Simulation summary

| Crystal | Symmetry | Case | Theory | Remark | Result |
|---|---|---|---|---|---|
| Zn3Ir intermetallic | I4/mmm | - | r2SCAN | - | basal-plane ρλ 12.62 10⁻¹⁶ Ω m²; c-axis resistivity–mean free path product 11.63 10⁻¹⁶ Ω m² |
| rhodium palladium antimonide Rh2PdSb | I4/mmm | - | r2SCAN | - | basal-plane ρλ 10.69 10⁻¹⁶ Ω m²; c-axis resistivity–mean free path product 7.201 10⁻¹⁶ Ω m² |
| MoRhCu2 intermetallic | P4/mmm | - | PBEsol | - | basal-plane ρλ 5.654 10⁻¹⁶ Ω m²; c-axis resistivity–mean free path product 9.035 10⁻¹⁶ Ω m² |
| molybdenum arsenide MoAs | P4/nmm | at the lattice parameters of MoSi | r2SCAN | - | basal-plane ρλ 7.902 10⁻¹⁶ Ω m²; c-axis resistivity–mean free path product 12.43 10⁻¹⁶ Ω m² |
| Ti3In | I4/mmm | - | r2SCAN | - | basal-plane ρλ 11.55 10⁻¹⁶ Ω m²; c-axis resistivity–mean free path product 34.95 10⁻¹⁶ Ω m²; total energy with respect to the Pm-3m structure -15.94 meV per atom |
| Sc3MgIn2 | P4/mmm | - | PBEsol | - | basal-plane ρλ 19.01 10⁻¹⁶ Ω m²; c-axis resistivity–mean free path product 35.03 10⁻¹⁶ Ω m²; νH 0.297 |
| AgPd | P3m1 | - | r2SCAN | - | basal-plane ρλ 7.803 10⁻¹⁶ Ω m²; c-axis resistivity–mean free path product 16.52 10⁻¹⁶ Ω m² |
| barium palladium germanide Ba2PdGe | R3m | - | r2SCAN | - | basal-plane ρλ 33.10 10⁻¹⁶ Ω m²; c-axis resistivity–mean free path product 94.17 10⁻¹⁶ Ω m² |
| LiAgAl2 intermetallic | P4/mmm | at the lattice parameters of PdAgAl2 | r2SCAN | - | basal-plane ρλ 11.83 10⁻¹⁶ Ω m²; c-axis resistivity–mean free path product 9.462 10⁻¹⁶ Ω m² |
| Nb2GaC | R-3m | - | r2SCAN | - | basal-plane ρλ 11.83 10⁻¹⁶ Ω m²; c-axis resistivity–mean free path product 12.11 10⁻¹⁶ Ω m² |
| ScHfZnCd intermetallic | P4mm | at the lattice parameters of ScHfZnIn | PBEsol | - | basal-plane ρλ 14.98 10⁻¹⁶ Ω m²; c-axis resistivity–mean free path product 15.71 10⁻¹⁶ Ω m² |
| InSn2Sb | R3m | - | r2SCAN | - | basal-plane ρλ 13.99 10⁻¹⁶ Ω m²; c-axis resistivity–mean free path product 8.128 10⁻¹⁶ Ω m² |
| VAu3 intermetallic | P4/mmm | - | r2SCAN | not the ground state; doubtful | basal-plane ρλ 7.024 10⁻¹⁶ Ω m²; c-axis resistivity–mean free path product 13.37 10⁻¹⁶ Ω m² |
| IrRh2Pt | I4/mmm | - | r2SCAN | - | basal-plane ρλ 4.198 10⁻¹⁶ Ω m²; c-axis resistivity–mean free path product 5.907 10⁻¹⁶ Ω m² |
| silver copper silicide Ag2CuSi | P4/mmm | - | PBEsol | - | basal-plane ρλ 8.383 10⁻¹⁶ Ω m²; c-axis resistivity–mean free path product 10.40 10⁻¹⁶ Ω m² |
| TiCoAl | I4mm | -1% uniaxial strain along [001] | PBEsol | - | basal-plane ρλ 11.95 10⁻¹⁶ Ω m²; c-axis resistivity–mean free path product 13.11 10⁻¹⁶ Ω m²; strain energy 0.549 meV per atom; uniaxial tensile stress (negative in compression) -1.031 GPa |